Simulation summary

Compound & System & Method & Remark & Intrinsic coercive field for forward switching, from the steepest slope of the energy path [MV/cm] & Intrinsic E$_c$ from the steepest slope of the path (backward) [MV/cm] \\
\hline
Ce-alloyed polar Pca2₁ Hf$_{0.5}$Zr$_{0.5}$O$_2$ with Ce on 6.25% of cation sites & film orientation (111), biaxial strain +1%, one Hf$_{15}$Zr$_{15}$Ce$_2$O$_{64}$ SQS, switching path: uniform, via tetragonal & LDA & the same calculation in r2SCAN+rVV10 missed its lab check; real films switch at far lower fields & 11.0 & 10.6 \\
Pca2₁ ZrO$_2$ with 3.12% Ca on cation sites, compensated by vacancies on 1.56% of O sites & film orientation (001), biaxial strain -3%, one Zr$_{31}$CaO$_{63}$ SQS, switching path: uniform, via tetragonal & LDA & the same calculation in r2SCAN+rVV10 missed its lab check; real films switch at far lower fields & 11.3 & 10.9 \\
polar orthorhombic (Pca21) ZrO2 with Gd on 6.25% of the cation sites, Si on 3.12% of the cation sites and compensating vacancies on 1.56% of the O sites & stress-free, one quasi-random Zr29Gd2SiO63 cell, uniform polarization reversal through the tetragonal structure & LDA & the same calculation in r2SCAN+rVV10 missed its lab check; real films switch at far lower fields & 12.5 & 9.8 \\
w-Al$_{0.75}$Sc$_{0.25}$N:B with B at 8.33% of cation sites & (0001) film, -2% biaxial strain, Al$_{32}$Sc$_{12}$B$_4$N$_{48}$ SQS cell, homogeneous polarization switching via the h-BN-like structure & r²SCAN & the same calculation in r2SCAN+rVV10 missed its lab check; real films switch at far lower fields & 29.1 & 26.4 \\